Within MACE-MPA-0 (machine-learned potential), S substituting for N (site 1 of 3) in HfZrCN (P3m1) (1 in 9) is found to have a substitution energy of 1.7 eV. Within WC, a neutral cadmium-site vacancy (site 2 of 3) in HgCd7S2Se6 (#156) (32 atoms per supercell) (remark: doubtful: the moment doesn't fit the electron count, so bands are partly filled on this k-mesh) is found to have a net spin moment of the cell of 0.692 μB and a largest spin moment on one atom of 0.115 μB. Within mBEEF, Sc4Hf3Zr3Co4 (P-1) (remark: doubtful: it includes the strain energy of another functional's geometry) is found to have a formation energy of -0.2 eV/atom. CuPd2Hf (#123) was studied in PET-OMat-S (machine-learned potential), where its elastic constant C44 equals 53.32 GPa and its Poisson's ratio (Hill average) equals 0.355. CoZnTe2O6 (#14) was studied in PBEsol, where its bulk modulus equals 112 GPa. CuLa3 (#62) was studied in WC, where its density of states within about 0.4 eV of the Fermi level equals 1.337 states/eV per atom. Within r²SCAN, the (1 0 0) surface of IrCr (#65) (5.7 Å thick film) (remark: doubtful) is found to have a work function of 4.5 eV. Neutral oxygen in an interstitial position in Co2LaSiP (#107) (25-atom simulation cell, with respect to the elemental phases) was studied in PBEsol, where its formation energy equals -1.6 eV. Ca6S2OCl6 (#162) was studied in MACE-MPA-0+D3(BJ) (machine-learned potential), where its bulk modulus equals 28 GPa. Within MS-B86bl, a neutral sulfur-site vacancy in MoSTe (#187) (54-atom simulation cell, with respect to the elemental phases) (remark: doubtful: it includes the strain energy of another functional's geometry) is found to have a formation energy of 3.3 eV. Within HSE06, the (10-10) surface of IrRh2Pt (R-3m) (7.8 Å film) (remark: doubtful: it includes the strain energy of another functional's geometry) is found to have a surface energy of 2.6 J/m2. Within WC, the (100) surface of TaNb6Mo2 (C2/m) (9.7 Å film) (remark: doubtful: it includes the strain energy of another functional's geometry) is found to have a surface energy of 3.2 J/m2.